Simulation summary

| Compound | Space group | System | Functional | Remark | Result |
|---|---|---|---|---|---|
| fourth intermediate in the aqueous cleavage of the Si-O bond of Si(NHSiH3)2(OH)-OSiH3 (a cluster model of silicon oxynitride) by HF with H3O⁺ | - | 3 further explicit waters, etchant at 1 mol/L, its parts already together, associative path; at this point: adduct | B3LYP-D4/C-PCM | - | Si-O distance (bond to the leaving group) 1.882 Å; Si-F distance (new bond) 1.703 Å; angle between the new bond and the bond to the leaving group 85 degrees |
| the gas-phase ion-pair formation e⁻ + Al(hfac) → Al⁺ + hfac⁻ + e⁻ | - | hfac: hexafluoroacetylacetonato | PBE0-D3(BJ)//ωB97X-D3(BJ) | not checked against measurements | thermochemical threshold energy at 0 K 7.27 eV |
| cubic diindium trioxide | - | F-on-O substitution, +1 charge state, excluding phonon scattering by free carriers | r2SCAN + T-matrix and Boltzmann transport | this method missed its lab check on dopants that give free carriers; the defect's scattering is probably a little low; the change in the bonds probably reaches beyond the atoms calculated | lattice thermal conductivity at 300 K (1e17 defects/cm³) 13.4 W/(m K); lattice thermal conductivity at 300 K (1e18 defects/cm³) 13.4 W/(m K); lattice thermal conductivity at 300 K (1e19 defects/cm³) 13.4 W/(m K); lattice thermal conductivity at 300 K (1e20 defects/cm³) 13.1 W/(m K); lattice thermal conductivity at 300 K (1e21 defects/cm³) 11.1 W/(m K) |
| wurtzite aluminium nitride | P6_3mc, No. 186 | Pb-on-Al substitution, q = -1 | HSE06 (partly with r2SCAN force constants) + T-matrix | not checked against measurements; the defect's scattering is probably a little low; a weak resonance can come from the cell's size | resonant phonon-scattering frequency 2.2 THz |
| chlorinated monoclinic HfO2(-111), with 2.3 terminal Cl and 6.9 bridging Cl per nm² | - | recoil ejection of Cl from the surface, kick 25° from the outward normal at a random open azimuth to the Cl atom, which has 1 Cl-Hf bond to the surface and is outermost, 1.31 nm² cell at 0 K | r2SCAN+rVV10 on r2SCAN geometries | not checked against measurements | frozen-atom removal energy (to take neutral Cl far away with every atom frozen) 5.44 eV |
| baddeleyite-type (P21/c) Hf0.5Zr0.5O2 with 12.5% V substitution and 3.12% charge-compensating vacancies, both as a share of cation sites | - | no applied stress, one SQS realization with cell contents Zr14Hf13V4O64 | r2SCAN+rVV10 | - | effective coordination number of V 4.1; mean bond length of V 1.774 Å; effective coordination number of Hf 6.6; mean bond length of Hf 2.119 Å; effective coordination number of Zr 6.5; mean bond length of Zr 2.127 Å |
| wurtzite-type AlN with magnesium substituted on 25% and vanadium on 12.5% of the cation sites | - | cell and ions relaxed to zero stress, one Al30Mg12V6N48 SQS cell, single ferroelectric domain | r2SCAN+rVV10 | not checked against measurements; the gap is narrow, which makes responses unsure | elastic constant C11 317 GPa; elastic constant C12 129 GPa; elastic constant C13 112 GPa; elastic constant C33 250 GPa; elastic constant C44 94 GPa |
| pristine NiSi(010) in the Pnma setting with b as the smallest lattice parameter | - | reacted WCl6 (split into Cl4W (on Ni and Si) and 2 × Cl (on Si)), coverage 0.89 × 10¹⁴ cm⁻² | r2SCAN on r2SCAN+rVV10 geometries | the thin slab distorts; the surface is metastable, as it has a lower form; other products may be lower | work function with the adsorbate 5.29 eV |
| polar orthorhombic (Pca21) HfO2 with Sc on 3.12% of the cation sites and Ta on 3.12% of the cation sites | - | no applied stress, one SQS realization with cell contents Hf30ScTaO64 | DFT-r2SCAN | not checked against measurements | mean optical permittivity 4.74 |
| HBr* dissociation to Br* and H* on the Mo(111) surface | - | - | RPBE//rev-vdW-DF2 | the saddle is mainly another motion than the bond's breaking | activation barrier from the adsorbed reactant 0.02 eV; energy of the transition state relative to the gas-phase reactant -0.04 eV |
| the reaction CH3C(O)CHC(CH2)O* + O* → CH2C(O)CHC(CH2)O* + OH* on Ru(10-11) | - | - | r2SCAN+rVV10//rev-vdW-DF2 | not checked against measurements | reaction energy (each species adsorbed separately) -0.04 eV |
| diamond cubic Si | Fd-3m | In on Si's site next to a vacancy of Si, in its lowest form at each charge | DFT-HSE06 | the spin is unsure | transition level above the valence band top at a hydrostatic volume change of -1.5% (0/-1) 0.594 eV; transition level above the valence band top at a hydrostatic volume change of +1.5% (0/-1) 0.592 eV; transition level above the valence band top at -2% biaxial strain in the (001) plane in the most favourable orientation (0/-1) 0.554 eV; transition level above the valence band top at +2% biaxial strain in the (001) plane in the most favourable orientation (0/-1) 0.451 eV; transition level above the valence band top at -1% strain under uniaxial stress along [110] in the most favourable orientation (0/-1) 0.524 eV; transition level above the valence band top at +1% strain under uniaxial stress along [110] in the most favourable orientation (0/-1) 0.575 eV |